Computed values

- a free-standing (010) film of 6 cation layers cut from monoclinic (P21/c) HfO2, with 1 HCl taken up on each face per 26 Å² cell: r²SCAN+rVV10 (remark: not checked against measurements) mean nearest-neighbor cation–anion distance in cation layer 1 from the surface (two-face average) 2.162 Å, mean nearest-neighbor cation–anion distance in cation layer 2 from the surface (two-face average) 2.121 Å, mean nearest-neighbor cation–anion distance in cation layer 3 from the surface (two-face average) 2.125 Å
- the reaction CH2C(CH2)O* → CH2C(CH)O* + H* on Ir(111): harmonic transition-state theory on r²SCAN+rVV10//rev-vdW-DF2 (remark: the same calculation in rev-vdW-DF2 missed its lab check on barriers) log10 of the forward rate constant in s⁻¹ at 200 °C 2.5, log10 of the forward rate constant in s⁻¹ at 300 °C 4.5, log10 of the forward rate constant in s⁻¹ at 400 °C 5.9, log₁₀(k_−1/s⁻¹), reverse step, per site with θ = 1 for each reacting adsorbate, T = 300 °C 8.1
- [Ti(C6H4O2)2(H2O)2]⁰(aq), distorted octahedral, singlet, ligand bound by 4 phenolic O; ligand, in any protonation state: catecholate: ωB97M-V/SMD//B3LYP-D4 with no outer waters lowest Wiberg bond order from Ti to the ligand's phenolic O 0.69, highest Wiberg bond order from Ti to the ligand's phenolic O 0.83, smallest WBI between Ti and a coordinated water molecule 0.31, maximum Ti–OH₂ Wiberg bond index 0.33
- H at the Σ7 (321)[-111] symmetric tilt grain boundary in fcc Rh, interstitial, 1.23 solute atoms per nm²: LAK + Landauer transport (remark: the same calculation in r2SCAN missed its lab check on pure metals' clean boundaries; may not be converged) change in specific resistance relative to the clean grain boundary -0.003 fΩ m², specific resistance 0.492 fΩ m², ⟨R⟩, average electron reflection probability 53.4 %, areal Landauer conductance 1.085 ×10¹⁵ S/m²
- bare Mo(110) surface, surface Mo atom (bonded to 10 Mo, and to Al of the adsorbate; level with the adsorbate-free surface's top heavy atom; one of 3 alike) beside reacted AlHMe2 (split into CH3Al (on Mo), H (on Mo) and CH3 (on Mo)), coverage 0.89 per nm²: r²SCAN ΔSCF on r²SCAN+rVV10 geometries (remark: its lab check passed, but had no case like this; other products may be lower) Mo 3d5/2 core-electron binding energy (CEBE) from E_F on a scale anchored to one measured line 227.54 eV, ΔE_B(Mo 3d5/2) relative to the substrate line -0.36 eV, initial-state term of ΔE_B(Mo 3d5/2) relative to the substrate line -0.30 eV, ΔBE_final(Mo 3d5/2) vs. substrate peak -0.06 eV
- reaction Ru(dmbd)(CO)3* → Ru(CO)3* + dmbd* on Ru/Si-terminated CsCl-type RuSi(110), dmbd: 2,3-dimethylbutadiene: RPBE//rev-vdW-DF2 (remark: the path may rise further; only an estimate, as no saddle converged; the reactant is unbound in this method, so this means little) transition-state energy relative to the adsorbed reactant 0.79 eV
- the gas-phase dissociative electron attachment e⁻ + ZrS2 → ZrS⁻ + S: CCSD(T)//ωB97X-D3(BJ) (remark: not checked against measurements) minimum energy thermochemically required for the reaction at 0 K 3.56 eV
- amorphous form of InGaZnO4, In atom (with a share of the trapped electrons; neighbours O at 2.15, 2.15, 2.22, 2.23 and 2.50 Å; nearest metal In at 2.98 Å; 2.0 Å from the defect) at an O vacancy holding one H (charge -1; as H on metal; the missing O was bonded to 2 Ga and 1 Zn; nearest metals In at 2.0 Å, In at 2.1 Å, In at 2.4 Å, Ga at 2.8 Å and Ga at 3.5 Å): HSE06 ΔSCF on r²SCAN geometries (remark: not checked against measurements; a learned potential made the glass; it may ionize in a larger cell; metals trap two of the electrons, and in HSE06 such forms are almost never as stable as charge +1; without the cell's charged background, about 0.2 eV higher per unit of positive charge) In 3d BE shift vs. mean In BE of the defect-free film -0.50 eV
- gas-phase dissociation Si(NMe2)3(OEt)⁺ → Si(NMe2)3⁺ + OEt: ωB97M-V//ωB97X-D3(BJ) (remark: not checked against measurements; a structure keeps a stray imaginary mode) dissociation energy (T = 0 K) 2.75 eV
- gas-phase electron-impact dissociative ionization e + Mo(CO)2(PF3) → Mo(CO)(PF3)⁺ + CO + 2e: PBE0-D3(BJ)//ωB97X-D3(BJ) (remark: not checked against measurements; a ground state's spin is unsure) minimum energy thermochemically required for the reaction at 0 K 9.75 eV
- SiH2Br* → SiHBr* + H* on the Si-terminated C54-TiSi2(111) surface: rev-vdW-DF2 (remark: this method missed its lab check) transition-state energy relative to the adsorbed reactant 0.25 eV
- alpha-cristobalite SiO2 (101) surface, single silanol coverage 4.9 /nm², reaction O-SiH3* + H2O2 → O-SiH2(OH)* + H2O (oxidant's insertion; following O-H* + SiH3(NiPr2) → O-SiH3* + HNiPr2; the grafted Si is bonded to one O of the surface), 1.63 nm² cell: transition-state theory on RPBE//r²SCAN+rVV10 (remark: not checked against measurements) base-10 logarithm of the per-site rate (s⁻¹, per free site) of barrier crossing from the gas at 1 Torr and 100 °C -5.9, base-10 logarithm of the per-site rate (s⁻¹, per free site) of barrier crossing from the gas at 1 Torr and 200 °C -4.6, base-10 logarithm of the per-site rate (s⁻¹, per free site) of barrier crossing from the gas at 1 Torr and 300 °C -3.7, base-10 logarithm of the per-site rate (s⁻¹, per free site) of barrier crossing from the gas at 1 Torr and 400 °C -3.1, base-10 logarithm of the rate constant (s⁻¹) at 100 °C, with an intermediate as the initial state -11.1, base-10 logarithm of the rate constant (s⁻¹) at 200 °C, with an intermediate as the initial state -6.4
- a-Al2O3 with an OH site density of 7.2 sites/nm², Mo(C6H6)2 adsorbed on a full inhibitor layer of aniline (bound by aniline + OH* → C6H6N* + H2O; 4.5 per nm²), 1.11 nm² cell: transition-state theory on HSE06-D3(BJ)//r²SCAN+rVV10 (remark: not checked against measurements; a structure isn't fully relaxed; one patch of a glass that a learned potential made; the slab has a lower form; with estimated vibrations) Arrhenius E_a for molecular desorption at 250 °C 0.51 eV, log10 of the rate constant for non-dissociative desorption in s⁻¹ at 150 °C 10.3, log10 of the rate constant for non-dissociative desorption in s⁻¹ at 250 °C 11.5, log10 of the rate constant for non-dissociative desorption in s⁻¹ at 350 °C 12.3
- SiI adsorbed on Si/Ti-terminated Ti5Si3(0001): r²SCAN+rVV10//rev-vdW-DF2 (remark: the same calculation in rev-vdW-DF2 missed its lab check; run without spin, with rev-vdW-DF2's change with spin added; the program warned about an electronic state) formation energy taking SiH4(g), HI(g) and H2(g) as reference states -1.98 eV
- HF adsorbed on the Ru(0001) surface precovered with 5.9 × 10^14 I atoms/cm², 1.02 nm² cell: r²SCAN+rVV10//rev-vdW-DF2 (remark: the same calculation in rev-vdW-DF2 missed its lab check on clean surfaces) adsorption energy (negative values indicate binding) -0.49 eV, change in adsorption energy relative to the clean surface (positive = weaker binding) -0.17 eV
- amorphous TiO2 with 4.1 OH per nm², full inhibitor layer of aniline (bound by aniline + OH* → C6H6N* + H2O), 1.46 nm² cell, 2.7 molecules per nm²: HSE06-D3(BJ)//r²SCAN+rVV10 (remark: r2SCAN+rVV10 missed its lab check on layers' densities and losses; one patch of a glass that a learned potential made; the full layer is unfavourable at 200 °C and 100 Pa) total reaction energy of the layer divided by its number of molecules 0.14 eV, reaction energy for refilling the vacancy left by the most weakly bound molecule 0.08 eV
- Sn4Rh (I41/acd), r2SCAN structure: LAK + Boltzmann transport with a constant mean free path (remark: the same calculation in r2SCAN missed its lab check) apparent carrier density 1/(e·abs(⟨R_H⟩)) at 295 K 6.04 ×10²² cm⁻³, μ_H(295 K) per nm of mean free path 0.444 cm²/(V s)
- wurtzite ZnO (P63mc), vacancy of O, in its lowest form at each charge: r2SCAN meta-GGA (remark: not checked against measurements) (2+/0) thermodynamic transition level above the valence band edge 0.69 eV, pressure coefficient of ε(+2/0) − E_V -77 meV/GPa, ∂(E_CBM − ε(+2/0))/∂P 87 meV/GPa
- wurtzite GaN doped with 4.17% B on the cation sites, (0001) film at +1% biaxial strain, one quasi-random Ga46B2N48 cell: r²SCAN+rVV10 (remark: not checked against measurements) squared thickness-mode coupling factor k_t² 1.9 %
- the reaction C2H5* → CH3CH* + H* on Mo/Si-terminated tetragonal MoSi2(110): harmonic transition-state theory on rev-vdW-DF2 (remark: this method missed its lab check on barriers) log10 of the forward rate constant in s⁻¹ at 200 °C 9.0, log10 of the forward rate constant in s⁻¹ at 300 °C 9.7, log10 of the forward rate constant in s⁻¹ at 400 °C 10.3, log₁₀(k_−1/s⁻¹), reverse step, per site with θ = 1 for each reacting adsorbate, T = 300 °C 7.1
- Cu2O(100) with 5.6 bridging OH per nm² (a model of copper's native oxide), reaction Mo(C6H6)2 → Mo(C6H6)* + C6H6, 1.43 nm² cell, gas at 10 Pa: transition-state theory on optB88-vdW//r²SCAN+rVV10 (remark: r2SCAN+rVV10 missed its lab check on sticking probabilities; a higher saddle may lie on the way; a lower path may exist; a structure isn't fully relaxed; an unconfirmed saddle; its electronic state is in doubt; with estimated vibrations) lg of the reactive collision probability at the surface at 250 °C -9.8
- amorphous Na2Si2O5 network, reaction Na-O + H2O → Na-OH + H-O of one molecule with one Na-O bond, at one 2.2 Å bond picked as typical, with the attacked Na bonded to 6 O, and the leaving O to 1 Si and 3 Na at angles of 93°, 103° and 124° to the bond: transition-state theory on r²SCAN+rVV10 (remark: not checked against measurements; a learned potential made the glass; other bonds change too; the search is unsure in glasses with a metal; includes the molecule's move from another atom, where it may react more easily; the attacked bond doesn't fully break; no tunnelling or back reaction) base-10 logarithm of the unimolecular rate constant in s⁻¹ for reaction of the pre-reactive complex at 400 °C 4.1, base-10 logarithm of the unimolecular rate constant in s⁻¹ for reaction of the pre-reactive complex at 900 °C 7.9
- layered hexagonal (held flat) GaN with B on 8.33% of the cation sites, clamped to the wurtzite phase's (0001) plane at +2% biaxial strain, one quasi-random Ga44B4N48 cell: DFT (PBEsol) (remark: not checked against measurements) unit-cell dimension a 3.192 Å, unit-cell parameter c 5.008 Å
- cubic GaP, S_P defect, charge +1, no free-carrier scattering, 1e20 defects/cm³: HSE06 (partly with r²SCAN force constants) + T-matrix and Boltzmann transport (remark: the same calculation in r2SCAN missed its lab check on dopants that give free carriers; the defect's scattering is probably a little low) κ_L reduction at 300 K 23 %, defect contribution to the thermal resistivity at 300 K 2.7 m K/kW
- Si(001)-(2×1)-Cl surface with SB steps (rebonded), reaction Si2H6(g) + Cl* → SiH3* + SiH3Cl(g) (exchange with a surface group; the two bonds swap partners) at a surface Si atom that is rebonded to a step, 4.73 nm² cell: RPBE//r²SCAN+rVV10 (remark: not checked against measurements) activation energy from the adsorbed state 2.76 eV, E_TS relative to separated reactants 3.04 eV
- Mo(NH3)F4(ad) → Mo(NH2)(HF)F3(ad) step on the Mo/N termination of β-Mo2N(001): rev-vdW-DF2 length of the breaking N-H bond in the transition state 1.37 Å, forming F-H bond distance at the TS 1.12 Å, TS imaginary mode frequency with a frozen slab (absolute value) 525 cm⁻¹, net atomic Bader charges summed over the adsorbate in the transition state -1.15 e, ZPE correction to the forward barrier -0.13 eV
- Ag(100) + 9.0 Br/nm² (adsorbed on the bare surface), removal of one surface atom as AgBr(g), 1.33 nm² cell: r²SCAN+rVV10 (remark: not checked against measurements; a rebuilt layer, which a real surface needn't reach; an upper bound) E_rem, lowest value among the sites found, any ligands sourced from the surface 2.40 eV
- the gas-phase reaction cyclo[C(CH2CH3)CH2CH2CH2CH2CH] → cyclo[C(CH2CH3)CH2CH2CH2CHCH] + H: rev-vdW-DF2//PBE0-D3(BJ) (remark: not checked against measurements) enthalpy change for the reaction at 298 K 335.8 kJ mol⁻¹
- CsCl-type CdLu (Pm-3m), r2SCAN structure: r²SCAN + spin-orbit coupling + Boltzmann transport with a constant relaxation time (remark: the same calculation in r2SCAN missed its lab check on Hall coefficients for a constant mean free path; the mean Hall coefficient's sign depends on the scattering that is assumed) low-field ordinary Hall constant at 295 K (positive if hole-like) 0.934 ×10⁻¹⁰ m³/C
- dissociation of (CH3)3CN* into CH3C(CH2)(CH3)N* and H* on N-terminated ε-TaN(10-11): optB88-vdW//rev-vdW-DF2 (remark: the same calculation in rev-vdW-DF2 missed its lab check) transition-state energy relative to the adsorbed reactant 1.19 eV
- the reaction SiCl3CH3* → CH3* + SiCl3* on Si-terminated MnP-type RhSi(011) (axes b < a < c): harmonic transition-state theory on optB88-vdW//rev-vdW-DF2 (remark: the same calculation in rev-vdW-DF2 missed its lab check on barriers; a structure isn't fully relaxed) log10 of the forward rate constant in s⁻¹ at 200 °C -6.4, log10 of the forward rate constant in s⁻¹ at 300 °C -3.0, log10 of the forward rate constant in s⁻¹ at 400 °C -0.6, log₁₀(k_−1/s⁻¹), reverse step, per site with θ = 1 for each reacting adsorbate, T = 300 °C -10.5, log10 of the reactive sticking coefficient at 300 °C -14.3
- gaseous MoCp(OH)2, name: (cyclopentadienyl)dihydroxomolybdenum: ωB97M-V//ωB97X-D3(BJ) (remark: not checked against measurements) VDE of the anion 1.02 eV